* Ti2Ga3 in Fdd2, orthorhombic: r2SCAN meta-GGA worst-axis ρ0λ 24.6 ×10⁻¹⁶ Ω m²
* AuS (gold monosulfide) in C2/c, monoclinic: r2SCAN meta-GGA free-carrier plasma frequency 4.57 eV, rms electron group velocity at EF 7.75 ×10⁵ m/s, electrical resistivity times electron MFP 19.2 ×10⁻¹⁶ Ω m², min. plasma freq. 1.83 eV, ωp,max 7.39 eV, resistivity scaling figure of merit ρλ for the best axis 7.62 ×10⁻¹⁶ Ω m²
* La3EuHf4O14 in R-3m, rhombohedral: r2SCAN meta-GGA formation energy relative to the convex hull 0.0 meV/atom, cohesive energy per atom 7.37 eV per atom, crystallographic density Dx 8.11 g/cm^3, formation enthalpy with spin-orbit coupling -3.775 eV per atom
* LaCu2Ag in R-3m: r2SCAN meta-GGA interband contribution to ε2 at 0.5 eV 42, interband contribution to ε2 at 0.75 eV 46, interband contribution to ε2 at 1 eV 40, interband contribution to ε2 at 1.25 eV 25, interband contribution to ε2 at 1.5 eV 17, interband contribution to ε2 at 2 eV 11
* Ra2MnNbO6 in I4/mmm: r2SCAN+U in-plane (ab) hole effective mass 2.9 mₑ, mh* (∥ c) 0.37 mₑ
* RaCo2N2 in I4/mcm: r2SCAN meta-GGA N(EF) with SOC 0.21 per eV per atom
* TmNi4As2 in P4_2/mnm, tetragonal: r2SCAN meta-GGA interband contribution to ε2 at 3 eV 9.8, interband contribution to ε2 at 5 eV 8.4
* Pd14AgZn in Amm2, orthorhombic: r2SCAN meta-GGA worst-axis ρ0λ 13.1 ×10⁻¹⁶ Ω m², spin polarisation of the current 6 %